Hg2SSe (space group I-42d) / r2SCAN (remark: doubtful: it includes the strain energy of another functional's geometry) / ΔE_f: -0.26 eV per atom
(010)-oriented GeS2 surface (space group Fdd2), 9.4 Å thick film / HISS / ionization potential (IP): 7.44 eV
NbMnIrAl (space group F-43m), (110) surface, 8.6 Å film / PBEsol / total magnetic moment per atom: 0.42 μB/atom
Lu2ZrO5, (001) thin film, approximately 11 Å thick, indexed in the ordered unit cell, with Y on the outermost Lu sites / PBEsol / electron affinity: 1.22 eV
AgAl5Se8 (space group P-42m) / WC / V/N: 24.3 Å3/atom
MgWPd6 (space group P4/mmm), neutral vacant palladium site (next to 2 Mg, 8 Pd and 2 W), calculated in a cell of 32 atoms / r²SCAN+SOC / DOS within ~0.4 eV of E_F: 0.445 states/eV per atom
SrMoNiP2 (space group I-4m2), neutral molybdenum-on-nickel antisite, 25 atoms per supercell, pure elements as reference / HSE06 (remark: doubtful: it includes the strain energy of another functional's geometry) / formation energy E_f: 1.27 eV
BaTeI (space group C2/m) / HSE06 / computed largest gap near E_F: 1.763 eV / computed energy of the lowest unoccupied state relative to the highest occupied state: 1.763 eV
Ba5Mg4Ga (space group P4/mmm) / PBEsol (remark: without LO-TO splitting) / top zone-centre optical mode: 160 cm⁻¹
(100)-oriented MgHg2Se3 surface (space group Imm2), 10.8 Å thick film / r2SCAN / computed energy band gap: 1.30 eV
YRu2Ga2B (space group P4/mmm), neutral vacant gallium site, calculated in a cell of 24 atoms / optB88-vdW / DOS within ~0.4 eV of E_F: 0.442 states/eV per atom
CsYIn2Cl6 (space group R3), neutral yttrium-on-indium antisite (site 2 of 2), 30 atoms per supercell, pure elements as reference / BLYP (remark: doubtful: it includes the strain energy of another functional's geometry) / formation energy E_f: 0.17 eV